DFT results

Crystal	Space group	Case	Method	Remark	Result
monoclinic AgCr2S4	C2/m	(001) surface, slab thickness = 15.8 Å	LDA	-	N(E) within ~0.2 eV of EF 0.493 states/eV per atom; spin polarisation near the Fermi level 44.07 %; largest local spin magnetic moment μ_spin 2.787 μ_B
monoclinic Zn9Mg2Ca	C2/m	(100) surface, slab thickness = 8.5 Å	PBEsol	-	work function 4.22 eV
monoclinic Ni5PtCoFe3	Pm	-	PBEsol	-	volume per atom 11.2 Å³ per atom
orthorhombic RbO4Br	Pnma	-	r2SCAN	-	volume per atom 18.1 Å³ per atom
monoclinic Ti3Se4	C2/m	(010) surface, slab thickness = 3.5 Å	PBEsol	-	N(E) within ~0.2 eV of EF 0.945 states/eV per atom
tetragonal Rh9MoTa2	P4/mmm	neutral missing Mo atom, calculated in a cell of 48 atoms	HSE06	-	N(E) within ~0.4 eV of EF 0.424 states/eV per atom
tetragonal Mo3WTa2N4	P4mm	(110) surface, slab thickness = 8.5 Å	HSE06	-	work function 3.61 eV
tetragonal Bi2In4Ba	P42/mnm	(100) surface, slab thickness = 9.1 Å	HSE06	-	computed bandgap 0.00 eV
tetragonal Pt2NbMg	P4/mmm	(110) surface, slab thickness = 4.0 Å	MS-PBEl	-	N(E) within ~0.2 eV of EF 0.768 states/eV per atom
tetragonal Cu2W5Ti	P-4m2	-	SevenNet-0 (machine-learned potential)	-	volume per atom 15.0 Å³ per atom
rhombohedral CuLaO3	-	Zn replacing Cu, site fraction 1/8	PET-OMAD-S (machine-learned potential)	-	energy of substitution -1.17 eV
rhombohedral Zn4AgAu2	R-3m	(0001) surface, slab thickness = 6.9 Å	HSE12s	doubtful: it includes the strain energy of another functional's geometry	specific surface energy 0.93 J m-2
orthorhombic Zn4CdS2Se3	Imm2	I replacing S (next to 4 Zn), site fraction 1/6	SevenNet-l3i5 (machine-learned potential)	-	energy of substitution 0.56 eV
tetragonal AgV4S8	I-4m2	(001) surface, slab thickness = 9.6 Å	HSE06	-	magnetization M 0.46 μB per atom
cubic InKCs2Cl6	Fm-3m	-	r2SCAN	-	volume per atom 33.0 Å³ per atom
PbFCl-type calcium hydride chloride	-	neutral missing H atom, calculated in a cell of 48 atoms	r²SCAN+D4	-	total spin magnetic moment of the cell 1 μ_B; largest local spin magnetic moment μ_spin 0.050 μ_B